{"compound": "Au3Gd2In5", "space_group": "Cmc2_1", "method": "r2SCAN meta-GGA", "rigidity modulus [GPa]": 36, "elastic modulus [GPa]": 95}
{"compound": "BaNd2S4", "space_group": "I-42d", "method": "r2SCAN with independent particles and HSE06's gap, at long wavelengths", "Δn(ω→0) in the IPA": 0.023, "independent-particle refractive index in the long-wavelength limit": 2.57}
{"compound": "Zr5Re", "space_group": "C2/m", "method": "Meep, on r2SCAN", "WGP extinction ratio at 193 nm [dB]": 13.8, "transmission of the wire grid at 193 nm [%]": 32}
{"compound": "chalcopyrite CuGaTe2", "system": "temperature: 300", "method": "HSE06+D3", "κL along the highest-κL direction (BTE, HSE06, 300 K) [W/m·K]": 14.57, "κL,avg (300 K, isotopically pure, BTE, HSE06) [W/m·K]": 14.20, "HSE06-BTE ratio of four-phonon to total scattering for heat-conducting modes at T = 300 K [%]": 17.5, "phonon mean free path at 50% cumulative lattice thermal conductivity at 300 K (BTE, HSE06) [nm]": 323.5, "a-axis lattice thermal conductivity at 300 K (BTE, HSE06) [W/m·K]": 13.62, "κph,b (300 K, HSE06 BTE) [W/m·K]": 13.62, "expt.": "thermal conductivity 0.064 W/(cm K), or 6.4 W/(m K) (chalcopyrite)"}
{"compound": "rock-salt CaS", "method": "Boltzmann equation in r2SCAN", "wave-like tunneling fraction of the lattice thermal conductivity at 300 K from the Boltzmann transport equation with r2SCAN [%]": 0.35, "anisotropy factor κ_lat(max)/κ_lat(min) at T = 300 K from the BTE with the r2SCAN meta-GGA": 1.00, "κ_lat along the lowest-conductivity axis (T = 300 K, r²SCAN) [W/m·K]": 27.03, "average phonon linewidth-to-frequency ratio at 300 K from the Boltzmann transport equation with r2SCAN [%]": 0.64, "direction-averaged lattice contribution to the thermal conductivity at 300 K from Boltzmann transport theory at the r2SCAN level [W/m·K]": 27.03}
{"compound": "Zr3Zn2O", "space_group": "P4132", "system": "(221) surface", "method": "r2SCAN meta-GGA", "γ_surf [J/m2]": 1.69}
{"compound": "Fe2ScSi2", "space_group": "Pbcm", "system": "(001) slab", "method": "r2SCAN meta-GGA", "γ_surf [J/m2]": 1.93}
{"compound": "ZnAl2GeN4", "space_group": "Pmn21", "method": "r2SCAN meta-GGA", "heat of formation [eV atom⁻¹]": -0.99}
{"compound": "GeSbTi", "space_group": "P4/nmm", "method": "the Boltzmann equation for a metal (r2SCAN, scaled by Ziman's formula, with PBEsol's spin-orbit correction)", "phonon contribution to the resistivity at 77 K from Ziman's formula with the r2SCAN functional and any spin-orbit coupling (SOC) correction [uOhm cm]": 3.43}
{"compound": "BBi3O9Te", "space_group": "P6_3", "system": "gap: own", "method": "MPB, on r2SCAN with the gap of HSE06", "short-wavelength limit of anomalous group-velocity dispersion in a waveguide [nm]": 678}
{"compound": "L10 NiPt", "space_group": "P4/mmm", "method": "phonons alone in PBEsol, with the spins held in order, at 300 K", "electronic mean free path ℓ (300 K, phonon scattering only) [nm]": 24.4, "ρph(300 K) [uOhm cm]": 4.42}
{"compound": "MgS7Y4", "space_group": "Cm", "method": "r2SCAN+rVV10", "net magnetization [Bohr magnetons per atom]": 0.00}